Calculated properties

According to MACE-MPA-0 (machine-learned potential), Ti2CoSi (No. 216) (under biaxial strain of +2% in the (001) plane) has an energy relative to the unstrained cell of 4.919 meV/atom and a mean in-plane stress, positive in tension of 2.938 GPa.

According to CHGNet 0.3.0 (machine-learned potential), IrCu2 (P-3m1) (-3% biaxial strain in the (0001) plane) has an energy relative to the unstrained cell of 33.46 meV/atom and a mean in-plane stress, positive in tension of -14.95 GPa.

According to PET-OMat-S (machine-learned potential), Co3SeSn2Te (No. 160) (-4.5% biaxial strain in (10-10), no Poisson relaxation) has an energy relative to the unstrained cell of 54.20 meV/atom and a mean in-plane stress, positive in tension of -12.55 GPa.

According to PET-OMAD-S (machine-learned potential), InAlAsP (No. 25) (+2% axial strain along [100] at fixed cross-section) has an energy relative to the unstrained cell of 3.359 meV/atom and a uniaxial stress, positive in tension of 2.230 GPa.

According to r2SCAN meta-GGA, Si2GeSn (P-4m2) (+0.5% biaxial strain in the (110) plane) has an energy relative to the unstrained cell of 0.459 meV/atom and a mean in-plane stress, positive in tension of 0.664 GPa.

At the PBE+D3(BJ) level, Ga2AlP2N (No. 156) (under biaxial strain of -1% in the (11-20) plane) shows an energy relative to the unstrained cell of 2.211 meV/atom and a mean in-plane stress, positive in tension of -2.058 GPa.

At the Stillinger-Weber (force field) level, Cd4HgSe5 (I-4m2) (+3% biaxial strain in the (100) plane, other dimensions held) shows an energy relative to the unstrained cell of 18.86 meV/atom and a mean in-plane stress, positive in tension of 3.444 GPa.

According to PET-OMAD-S (machine-learned potential), In2Ga2P3As (Pmm2) (+2% uniaxial strain along [100], other dimensions held) has an energy relative to the unstrained cell of 3.389 meV/atom and a uniaxial stress, positive in tension of 2.290 GPa.

At the WC level, a 2D slab of HfZrTe2Se2 (biaxial in-plane strain ε = +1.6%) (remark: doubtful) shows an energy relative to the unstrained cell of 5.081 meV/atom.

According to GFN1-xTB (tight binding), Co3NiSi8 (No. 12) ([100] axis strained uniaxially by +1%) has an energy relative to the unstrained cell of 0.569 meV/atom and a uniaxial stress, positive in tension of 1.287 GPa.

According to PET-OMat-S (machine-learned potential), alpha-GeTe (+1.5% biaxial strain in (0001), no Poisson relaxation) has an energy relative to the unstrained cell of 3.533 meV/atom and a mean in-plane stress, positive in tension of 1.294 GPa.

According to MACE-MPA-0 (machine-learned potential), InGaN2 (No. 8) (under biaxial strain of -1.5% in the (010) plane) has an energy relative to the unstrained cell of 4.993 meV/atom and a mean in-plane stress, positive in tension of -3.882 GPa.

According to PBE+D3(BJ), AuTeI (No. 14) (under biaxial strain of +3% in the (010) plane) has an energy relative to the unstrained cell of 5.087 meV/atom and a mean in-plane stress, positive in tension of 0.853 GPa.

At the WC level, zinc-blende SiGe (under biaxial strain of +1.6% in the (110) plane) shows an energy relative to the unstrained cell of 6.145 meV/atom and a mean in-plane stress, positive in tension of 2.842 GPa.

At the MACE-MPA-0 (machine-learned potential) level, Ga3AlO6 (No. 8) (under biaxial strain of -0.5% in the (100) plane) shows an energy relative to the unstrained cell of 0.395 meV/atom and a mean in-plane stress, positive in tension of -1.205 GPa.

According to r2SCAN meta-GGA, BaPbTi2O6 (Imm2) (-1% biaxial strain in the (001) plane) has an energy relative to the unstrained cell of 2.710 meV/atom and a mean in-plane stress, positive in tension of -3.472 GPa.

According to DFT (PBEsol), Ba2H3NO6 (No. 189) (under biaxial strain of +2.4% in the (0001) plane) has an energy relative to the unstrained cell of 3.794 meV/atom and a mean in-plane stress, positive in tension of 2.238 GPa.

At the DFT (PBEsol) level, NaZnF3 (Pnma) (-3% biaxial strain in the (001) plane) shows an energy relative to the unstrained cell of 9.749 meV/atom and a mean in-plane stress, positive in tension of -4.196 GPa.

At the PET-MAD-S 1.6 (machine-learned potential) level, Sn5GeSi10 (No. 3) (under biaxial strain of +2% in the (100) plane) shows an energy relative to the unstrained cell of 6.368 meV/atom and a mean in-plane stress, positive in tension of 2.021 GPa.

According to r2SCAN meta-GGA, HfTiC2 (No. 12) (under biaxial strain of +3.6% in the (100) plane) (remark: doubtful) has an energy relative to the unstrained cell of 46.97 meV/atom.

At the EAM (force field) level, NiAl7 (No. 65) ([100] axis strained uniaxially by -2%) shows an energy relative to the unstrained cell of 1.672 meV/atom and a uniaxial stress, positive in tension of -1.595 GPa.

According to DFT (PBE), GeSiO4 (No. 82) ([100] axis strained uniaxially by -1%) has an energy relative to the unstrained cell of 0.444 meV/atom and a uniaxial stress, positive in tension of -0.545 GPa.

At the DFT (PBEsol) level, ZnSiN2 (R3m) (-0.75% uniaxial strain along [11-20]) shows an energy relative to the unstrained cell of 0.504 meV/atom and a uniaxial stress, positive in tension of -1.960 GPa.

At the DFT (PBEsol) level, Al5P3As2 (No. 119) (under biaxial strain of -0.75% in the (110) plane) shows an energy relative to the unstrained cell of 0.903 meV/atom and a mean in-plane stress, positive in tension of -0.908 GPa.